* cubic W [Im-3m, No. 229], in tension along [110], other stresses relaxed: r2SCAN (remark: past the first instability in r2SCAN) distance between the W-W neighbours that the load stretches most (at 22.5% tensile strain) 3.134 Å, distance between the W-W neighbours that the load stretches most (at 25% tensile strain) 3.179 Å, distance between the W-W neighbours that the load stretches most (at 27.5% tensile strain) 3.224 Å, distance between the W-W neighbours that the load stretches most (at 30% tensile strain) 3.269 Å, distance between the W-W neighbours that the load stretches most (at 32.5% tensile strain) 3.316 Å, distance between the W-W neighbours that the load stretches most (at 35% tensile strain) 3.363 Å